DFT results

compound  symmetry  theory  computed bandgap energy [eV]
tetragonal ordered Mg₀.₅Cd₀.₅F₂  P4/mmm  GW (G₀W₀@PBE)  6.90